First-principles data

cubic SrZrO3(110)/Pb3O4(100) heterointerface
functional: r²SCAN+rVV10 with HSE06 band edges
E_v(film) - E_v(substrate): -1.19 eV
E_c(film) - E_c(substrate): 1.92 eV

AlInP2(100) [zincblende (110)]/ZnSnP2(110) heterointerface
functional: HSE06
remark: not checked against measurements
E_v(film) - E_v(substrate): -0.28 eV
E_c(film) - E_c(substrate): 0.19 eV